Crystal & Symmetry & Case & Theory & Result \\
\hline
wurtzite AlN & - & neutral point defect Al_i, 48-atom supercell & r2SCAN & total spin magnetic moment of the cell 1 μ_B; maximum local spin moment 0.046 μ_B \\
Be3ZnSTeSe2 & Cm, monoclinic & - & PBE & lattice constant a 7.594 Å; unit cell dimension b 7.589 Å; cell length c 5.373 Å; mass density 4.397 g/cc; mean nearest-neighbour distance 2.256 Å; lattice angle β of the conventional cell 90.25 ° \\
LuYO3 & P3m1 & Ba substituting for Lu, under +1% of biaxial strain in the (0001) plane, 1 in 6 & HSEsol & calculated width of the largest electronic gap close to EF 5.404 eV; calculated energy gap between occupied and unoccupied states 0.141 eV; total spin magnetic moment of the cell 0.967 μ_B; maximum local spin moment 0.164 μ_B \\
anatase-type IrO2 & - & - & WC & density of states N(E) averaged over approximately EF ± 0.2 eV 0.590 states/eV per atom \\